First-principles data

formula; space group; system; method; remark; result
YScO2Se; P21/m; holes; r²SCAN + SOC; -; "thermoelectric power at 600 K and a carrier density of 1e+18 cm⁻³ 645 uV/K; thermoelectric power at 600 K and a carrier density of 1e+19 cm⁻³ 447 uV/K; thermoelectric power at 600 K and a carrier density of 1e+20 cm⁻³ 253 uV/K; thermoelectric power at 600 K and a carrier density of 1e+21 cm⁻³ 80 uV/K"
rhombohedral CdIn₄P₄Se; R3m, #160; hole-type charge carriers; r²SCAN + SOC; The undoped crystal's own electrons and holes change the coefficient by 10 μV/K or more up to 10¹⁸ per cm³ at 900 K, and the second set's often at heavier doping and lower temperature too. Those values hang on the gap, and on giving electrons and holes the same relaxation time. r2SCAN usually makes a gap too narrow. HSE06 gives these bands a gap of 1.24 eV; "thermoelectric power at 600 K and a carrier density of 1e+18 cm⁻³ 584 uV/K; thermoelectric power at 600 K and a carrier density of 1e+19 cm⁻³ 388 uV/K; thermoelectric power at 600 K and a carrier density of 1e+20 cm⁻³ 208 uV/K; thermoelectric power at 600 K and a carrier density of 1e+21 cm⁻³ 77 uV/K"
trigonal Sr₃Mg₂Cu₂Sb₄; P3̄m1, #164; hole-type charge carriers; r²SCAN + SOC; The undoped crystal's own electrons and holes change the coefficient by 10 μV/K or more up to 10¹⁸ per cm³ at 600 K and up to 10¹⁹ at 900 K, and the second set's often at heavier doping and lower temperature too. Those values hang on the gap, and on giving electrons and holes the same relaxation time. r2SCAN usually makes a gap too narrow. HSE06 gives these bands a gap of 0.60 eV; "thermoelectric power at 600 K and a carrier density of 1e+18 cm⁻³ 194 uV/K; thermoelectric power at 600 K and a carrier density of 1e+19 cm⁻³ 208 uV/K; thermoelectric power at 600 K and a carrier density of 1e+20 cm⁻³ 89 uV/K"
orthorhombic NbIrS₄; Pmn2₁, #31; hole-type charge carriers; r²SCAN + SOC; The undoped crystal's own electrons and holes change the coefficient by 10 μV/K or more up to 10¹⁸ per cm³ at 300 K, up to 10²⁰ at 600 K and up to 10²⁰ at 900 K, and the second set's often at heavier doping and lower temperature too. Those values, of which some even have their sign reversed, hang on the gap, and on giving electrons and holes the same relaxation time. r2SCAN usually makes a gap too narrow. HSE06 gives these bands a gap of 0.85 eV; "thermoelectric power at 600 K and a carrier density of 1e+18 cm⁻³ -130 uV/K; thermoelectric power at 600 K and a carrier density of 1e+19 cm⁻³ 43 uV/K; thermoelectric power at 600 K and a carrier density of 1e+20 cm⁻³ 256 uV/K; thermoelectric power at 600 K and a carrier density of 1e+21 cm⁻³ 80 uV/K"
monoclinic Ba₂SnSe₂S₂; P2₁/m, #11; electrons in the conduction band; r²SCAN + SOC; -; "thermoelectric power at 600 K and a carrier density of 1e+18 cm⁻³ -539 uV/K; thermoelectric power at 600 K and a carrier density of 1e+19 cm⁻³ -345 uV/K; thermoelectric power at 600 K and a carrier density of 1e+20 cm⁻³ -181 uV/K; thermoelectric power at 600 K and a carrier density of 1e+21 cm⁻³ -78 uV/K"
tetragonal CuAuGa₂S₄; I4̄, #82; hole-type charge carriers; HSE06 + SOC; -; "thermoelectric power at 600 K and a carrier density of 1e+18 cm⁻³ 688 uV/K; thermoelectric power at 600 K and a carrier density of 1e+19 cm⁻³ 490 uV/K; thermoelectric power at 600 K and a carrier density of 1e+20 cm⁻³ 300 uV/K; thermoelectric power at 600 K and a carrier density of 1e+21 cm⁻³ 140 uV/K"
Na2UW2O10; P-1; electrons; HSE06 + SOC; The electrons are so heavy that they may hop rather than move in bands, which the calculation assumes; "thermoelectric power at 600 K and a carrier density of 1e+18 cm⁻³ -795 uV/K; thermoelectric power at 600 K and a carrier density of 1e+19 cm⁻³ -596 uV/K; thermoelectric power at 600 K and a carrier density of 1e+20 cm⁻³ -397 uV/K; thermoelectric power at 600 K and a carrier density of 1e+21 cm⁻³ -193 uV/K"
lanarkite-type Pb₂O(SeO₄); -; hole-type charge carriers; HSE06 + SOC; -; "thermoelectric power at 600 K and a carrier density of 1e+18 cm⁻³ 699 uV/K; thermoelectric power at 600 K and a carrier density of 1e+19 cm⁻³ 501 uV/K; thermoelectric power at 600 K and a carrier density of 1e+20 cm⁻³ 304 uV/K; thermoelectric power at 600 K and a carrier density of 1e+21 cm⁻³ 125 uV/K"
orthorhombic Cs₂Pd₃Se₄; Fmmm, #69; hole-type charge carriers; r²SCAN + SOC; The undoped crystal's own electrons and holes change the coefficient by 10 μV/K or more up to 10¹⁸ per cm³ at 900 K, and the second set's often at heavier doping and lower temperature too. Those values hang on the gap, and on giving electrons and holes the same relaxation time. r2SCAN usually makes a gap too narrow. HSE06 gives these bands a gap of 1.80 eV; "thermoelectric power at 600 K and a carrier density of 1e+18 cm⁻³ 719 uV/K; thermoelectric power at 600 K and a carrier density of 1e+19 cm⁻³ 520 uV/K; thermoelectric power at 600 K and a carrier density of 1e+20 cm⁻³ 322 uV/K; thermoelectric power at 600 K and a carrier density of 1e+21 cm⁻³ 124 uV/K"
monoclinic Ag₃GeF₇; Cm, #8; electrons in the conduction band; r²SCAN + SOC; -; "thermoelectric power at 600 K and a carrier density of 1e+18 cm⁻³ -515 uV/K; thermoelectric power at 600 K and a carrier density of 1e+19 cm⁻³ -319 uV/K; thermoelectric power at 600 K and a carrier density of 1e+20 cm⁻³ -140 uV/K"
La6UO12; R-3; holes; HSE06 + SOC; The holes are so heavy that they may hop rather than move in bands, which the calculation assumes; "thermoelectric power at 600 K and a carrier density of 1e+18 cm⁻³ 839 uV/K; thermoelectric power at 600 K and a carrier density of 1e+19 cm⁻³ 641 uV/K; thermoelectric power at 600 K and a carrier density of 1e+20 cm⁻³ 442 uV/K; thermoelectric power at 600 K and a carrier density of 1e+21 cm⁻³ 240 uV/K"
tetragonal PbZr₃O₈; I4̄2m, #121; hole-type charge carriers; HSE06 + SOC; -; "thermoelectric power at 600 K and a carrier density of 1e+18 cm⁻³ 785 uV/K; thermoelectric power at 600 K and a carrier density of 1e+19 cm⁻³ 587 uV/K; thermoelectric power at 600 K and a carrier density of 1e+20 cm⁻³ 391 uV/K; thermoelectric power at 600 K and a carrier density of 1e+21 cm⁻³ 217 uV/K"